1. 10H-SiC (P3m1), V on Si's site, site 1c at 2/3 1/3 0.7: HSE06 hybrid DFT ε(+1/0) − Ev 1.14 eV, Ec − ε(+1/0) 1.76 eV, ε(0/-1) − Ev 2.17 eV, Ec − ε(0/-1) 0.73 eV [experimental value: SiC (6H, P63mc): defect level above the valence band = 1.6 eV (single crystal, for V, donor, quasi-cubic Si sites, photo-ESR), defect level below the conduction band = 1.48 eV (for V, donor), defect level above the valence band = 2.4 eV (for V, acceptor), defect level below the conduction band = 0.65 eV (for V, acceptor, V1/V2 centre, DLTS)]
2. KO2Sc (No. 166), N dopant on an O site (N_O): HSE06 hybrid DFT (remark: further charges may be stable) ε(+3/+2) − Ev 0.29 eV, Ec − ε(+3/+2) 5.07 eV, ε(+2/0) − Ev 1.32 eV, Ec − ε(+2/0) 4.04 eV, ε(0/-1) − Ev 2.19 eV, Ec − ε(0/-1) 3.17 eV
3. o-PSi, P-site vacancy (V_P), 4a (0, 0.11, 0.35): DD-RSH-CAM ε(+1/0) − Ev 0.33 eV, Ec − ε(+1/0) 1.63 eV, ε(0/-1) − Ev 0.75 eV, Ec − ε(0/-1) 1.21 eV
4. Ag2AlGaO4 (No. 164), Ag-site vacancy (V_Ag): r2SCAN with HSE06 band edges ε(0/-1) − Ev 0.12 eV, Ec − ε(0/-1) 2.30 eV
5. LiTa3O8 (C2/c), interstitial H: DD-RSH-CAM ε(+1/0) − Ev 5.51 eV, Ec − ε(+1/0) 0.70 eV, ε(0/-1) − Ev 5.58 eV, Ec − ε(0/-1) 0.64 eV
6. AgZn2AlTe4 (I-42m), Te vacancy: r2SCAN+rVV10 with HSE06 band edges ε(+2/0) − Ev 0.41 eV, Ec − ε(+2/0) 1.67 eV, ε(0/-1) − Ev 1.46 eV, Ec − ε(0/-1) 0.62 eV, ε(-1/-2) − Ev 1.59 eV, Ec − ε(-1/-2) 0.49 eV
7. GeMg2N4Si (No. 31), N-site vacancy (V_N), 2a (0, 0.64, 0.65): r2SCAN with HSE06 band edges (remark: further charges may be stable) ε(+2/+1) − Ev 0.25 eV, Ec − ε(+2/+1) 3.72 eV, ε(+1/0) − Ev 2.87 eV, Ec − ε(+1/0) 1.10 eV, ε(0/-1) − Ev 3.40 eV, Ec − ε(0/-1) 0.57 eV
8. ErNaS2 (No. 166), Na self-interstitial (Na_i): r2SCAN with HSE06 band edges (remark: 4f levels left out) ε(+1/0) − Ev 3.20 eV, Ec − ε(+1/0) 0.05 eV
9. Bi14Mo5O36 (C2), interstitial H: DD-RSH-CAM ε(+1/0) − Ev 3.18 eV, Ec − ε(+1/0) 1.14 eV
10. Mo2S3Se (No. 156), Ni dopant on a Mo site (Ni_Mo), Wyckoff site 1b, x = 1/3, y = 2/3, z = 0.49: HSE06 hybrid DFT ε(+1/0) − Ev 0.08 eV, Ec − ε(+1/0) 1.09 eV, ε(0/-1) − Ev 0.76 eV, Ec − ε(0/-1) 0.41 eV
11. diamond cubic Si (Fd-3m), S on Si's site: HSE06 hybrid DFT ε(+2/+1) − Ev 0.54 eV, Ec − ε(+2/+1) 0.61 eV, ε(+1/0) − Ev 0.91 eV, Ec − ε(+1/0) 0.24 eV [experimental value: Si (Fd-3m): defect level below the conduction band = 613.5 meV (single crystal, for S, double donor, +/2+, isolated tetrahedral, 1s(A1) ground state), defect level below the conduction band = 613.5 meV (for S, double donor, +/2+, isolated, ground state 1s(A1)), defect level below the conduction band = 0.3 eV (single crystal, for S, S0 level (neutral sulfur), donor, thermal emission activation energy, DLTS Arrhenius plot), defect level below the conduction band = 0.11 eV (single crystal, for S, donor, neutral S center, infrared absorption)]
12. BeCd3Se4 (No. 215), Be-site vacancy (V_Be): r2SCAN+rVV10 with HSE06 band edges ε(-1/-2) − Ev 0.94 eV, Ec − ε(-1/-2) 1.19 eV
13. Dy2OS2 (Pnma), F on O's site: DD-RSH-CAM (remark: further charges may be stable; 4f levels left out) ε(+1/0) − Ev 3.57 eV, Ec − ε(+1/0) 0.03 eV
14. CsHoCdTe3 (Cmcm), Te vacancy, site 8f at 0 0.38 0.54: HSE06 hybrid DFT (remark: further charges may be stable; 4f levels left out) ε(+2/0) − Ev 0.69 eV, Ec − ε(+2/0) 1.50 eV
15. hexagonal BN, Be dopant on a B site (Be_B): HSE06 hybrid DFT (remark: further charges may be stable) ε(0/-1) − Ev 0.85 eV, Ec − ε(0/-1) 4.67 eV [experimental value: BN (cubic (zincblende), F-43m): defect level above the valence band = 0.23 eV (single crystal, for Be, acceptor, activation energy from electrical properties); BN (cubic, F-43m): defect level above the valence band = 0.23 eV (single crystal, for Be, 298 to 873 K, acceptor, activation energy from resistance slope, resistance vs temperature)]
16. Ag2GeS3 (No. 36), H interstitial (H_i): r2SCAN with HSE06 band edges ε(+1/-1) − Ev 1.23 eV, Ec − ε(+1/-1) 0.40 eV
17. RhSbAs (P21/c), Rh vacancy: HSE06 hybrid DFT (remark: further charges may be stable) ε(0/-1) − Ev 0.36 eV, Ec − ε(0/-1) 0.23 eV
18. PKU-5 (Al4B6O15), Mg on Al's site, site 3a at 0 0 0: HSE06 hybrid DFT (remark: further charges may be stable) ε(0/-1) − Ev 0.78 eV, Ec − ε(0/-1) 6.98 eV
19. monoclinic O2Zr (No. 14), Ga–Ti complex (Ga_Zr–Ti_Zr): PBE0 (remark: the host may rearrange around Ga_Zr–Ti_Zr(+1); the host may rearrange around Ga_Zr–Ti_Zr(+2)) ε(+2/+1) − Ev 0.67 eV
20. BBi3O9Te (No. 173), N dopant on an O site (N_O), 6c lattice site at (0.12, 0.58, 0.72) in reduced coordinates: HSE06 hybrid DFT ε(+3/+2) − Ev 0.65 eV, Ec − ε(+3/+2) 3.38 eV, ε(+2/0) − Ev 1.00 eV, Ec − ε(+2/0) 3.03 eV, ε(0/-1) − Ev 1.14 eV, Ec − ε(0/-1) 2.89 eV
21. nordenskiöldine (B2CaO6Sn), Sb dopant on a Sn site (Sb_Sn): r2SCAN with HSE06 band edges ε(+1/-1) − Ev 4.05 eV, Ec − ε(+1/-1) 1.83 eV
22. Cd4SSeTe2 (No. 121), S-site vacancy (V_S): HSE06 hybrid DFT (remark: further charges may be stable) ε(+2/0) − Ev 1.03 eV, Ec − ε(+2/0) 0.35 eV
23. SrYAuSe3 (Pnma), Se vacancy, site 4c at 0.24 0.25 0.34: HSE06 hybrid DFT (remark: further charges may be stable) ε(0/-2) − Ev 1.88 eV, Ec − ε(0/-2) 0.15 eV
24. GaInO4Zn (No. 10), Ga–N complex (Ga_Zn–N_O), ordered alloy: HSE06 hybrid DFT (remark: Ga_Zn–N_O(+4) may not be converged) ε(+4/+1) − Ev 0.45 eV, Ec − ε(+4/+1) 2.54 eV